First-principles data

compound & case & method & remark & result \\
\hline
In-Ga-Zn oxide (amorphous, 1:2:1 metal atomic ratio) & O atom (bonded to 2 Ga and 1 Zn; 2.80 Å from the defect) at an O vacancy holding two H (charge +2; as one H on metal and a hydroxyl; the missing O was bonded to 2 In, 1 Ga and 1 Zn; nearest metals Zn at 2.0 Å, In at 2.2 Å, In at 2.3 Å, Ga at 2.5 Å and In at 3.4 Å) & LAK on r²SCAN geometries & such values missed their lab check; a learned potential made the glass & quadrupole coupling C_Q of ¹⁷O 6.10 MHz \\
In-Ga-O in the amorphous phase (In:Ga at. ratio 1:5) & O atom (bonded to 3 Ga; to 1 In and 3 Ga without the defect; 2.74 Å from the defect) at an O vacancy (charge +2; the missing O was bonded to 3 Ga; nearest metals Ga at 2.1 Å, Ga at 2.4 Å, Ga at 3.0 Å, Ga at 3.1 Å and Ga at 3.6 Å) & HSE06 on r²SCAN geometries & such values missed their lab check; a learned potential made the glass; includes a lasting rearrangement of the glass & quadrupole coupling C_Q of ¹⁷O 5.58 MHz \\
amorphous In-Ga oxide (In:Ga = 2:1) & O atom (bonded to 2 In and 2 Ga; to 1 In and 2 Ga without the defect; 2.71 Å from the defect) at interstitial H (charge -1; as H on metal; nearest metals In at 1.8 Å, In at 1.8 Å, Ga at 3.0 Å, Ga at 3.1 Å and In at 3.3 Å) & HSE06 on r²SCAN geometries & such values missed their lab check; a learned potential made the glass; usually not the lowest form at this charge & quadrupole coupling C_Q of ¹⁷O -4.74 MHz \\
In-Ga-Zn oxide (amorphous, 4:1:1 metal atomic ratio) & O atom (bonded to 4 In at 2.06 to 2.25 Å), defect-free, melt-quenched sample 6 & r²SCAN with semicore states & such values missed their lab check; a learned potential made the glass & quadrupole coupling C_Q of ¹⁷O 2.13 MHz \\
In-Zn-O in the amorphous phase (In:Zn at. ratio 1:5) & O atom (bonded to 1 In and 2 Zn; 1.76 Å from the defect) at interstitial H (charge +1; as a hydroxyl; nearest metals Zn at 2.2 Å, Zn at 2.4 Å, Zn at 2.4 Å, Zn at 2.7 Å and In at 2.7 Å) & DFT (r2SCAN) & such values missed their lab check; a learned potential made the glass; includes a lasting rearrangement of the glass & quadrupole coupling C_Q of ¹⁷O 3.84 MHz; field-gradient asymmetry η 0.42 \\
amorphous In-Zn oxide (In:Zn = 1:2) & O atom (bonded to 2 In and 2 Zn; 2.99 Å from the defect) at interstitial H (charge -1; as a hydroxyl; nearest metals Zn at 2.5 Å, In at 2.8 Å, Zn at 2.9 Å, Zn at 3.1 Å and In at 3.1 Å) & DFT (r2SCAN) & such values missed their lab check; a learned potential made the glass; it may ionize in a larger cell; metals trap two of the electrons, and in HSE06 such forms are almost never as stable as charge +1 & quadrupole coupling C_Q of ¹⁷O -3.80 MHz; field-gradient asymmetry η 0.68 \\
Ga-Zn-O in the amorphous phase (Ga:Zn at. ratio 1:5) & O atom (neighbours Ga at 1.83 Å (which has 4 O), Zn at 1.90 Å (4 O), Zn at 2.09 Å (3 O); 2.58 Å from the defect) at an O vacancy with one H 2.1 Å away (charge -1; as H on metal; the missing O was bonded to 1 Ga and 2 Zn; the metals nearest to the vacant site are Ga at 1.4 Å, Zn at 1.7 Å, Zn at 1.7 Å, Zn at 2.9 Å and Ga at 3.2 Å) & LAK on r²SCAN geometries & such values missed their lab check; a learned potential made the glass; metals trap two of the electrons, and in HSE06 such forms are almost never as stable as charge +1 & quadrupole coupling C_Q of ¹⁷O 4.19 MHz; field-gradient asymmetry η 0.75 \\
Ga-Zn-O in the amorphous phase (Ga:Zn at. ratio 2:1) & O atom (bonded to 2 Ga and 1 Zn at 1.84 to 2.07 Å) (the higher in coupling of 2 such), defect-free, melt-quenched sample 5 & LAK on r²SCAN geometries & such values missed their lab check; a learned potential made the glass & quadrupole coupling C_Q of ¹⁷O 5.05 MHz \\
In-Ga-Zn oxide (amorphous, 5:1:6 metal atomic ratio) & O atom (bonded to 3 In and 1 Zn; 3.80 Å from the defect) at an O vacancy holding one H (charge +1; as H on metal; the missing O was bonded to 3 In; nearest metals In at 2.1 Å, In at 2.3 Å, In at 2.5 Å, Zn at 3.4 Å and In at 3.5 Å) & LAK on r²SCAN geometries & such values missed their lab check; a learned potential made the glass & quadrupole coupling C_Q of ¹⁷O 2.74 MHz \\
non-crystalline Ga$_{2}$O$_{3}$ & O atom (bonded to 3 Ga; 2.56 Å from the defect) at an O vacancy (charge 0; the missing O was bonded to 4 Ga; nearest metals Ga at 2.0 Å, Ga at 2.1 Å, Ga at 2.3 Å, Ga at 2.3 Å and Ga at 3.1 Å) & DFT (r2SCAN) & such values missed their lab check; a learned potential made the glass & quadrupole coupling C_Q of ¹⁷O 5.45 MHz; field-gradient asymmetry η 0.34 \\
In-Ga-O in the amorphous phase (In:Ga at. ratio 1:2) & O atom (bonded to 2 In and 1 Ga; 3.34 Å from the defect) at an O vacancy (charge +2; the missing O was bonded to 3 Ga; nearest metals Ga at 2.1 Å, Ga at 2.4 Å, Ga at 2.5 Å, In at 3.2 Å and Ga at 3.3 Å) & LAK on r²SCAN geometries & such values missed their lab check; a learned potential made the glass & quadrupole coupling C_Q of ¹⁷O 4.72 MHz \\
In-Ga-Zn oxide (amorphous, 2:3:1 metal atomic ratio) & O atom (of a hydroxyl; neighbours Ga at 1.90 Å (which has 5 O), In at 2.09 Å (6 O); H at 0.983 Å; 0.98 Å from the defect) at interstitial H (charge +1; as a hydroxyl; nearest metals Ga at 2.5 Å, Ga at 2.6 Å, Ga at 2.6 Å, Zn at 2.7 Å and In at 2.8 Å) & LAK on r²SCAN geometries & such values missed their lab check; a learned potential made the glass & quadrupole coupling C_Q of ¹⁷O 6.43 MHz; field-gradient asymmetry η 0.72 \\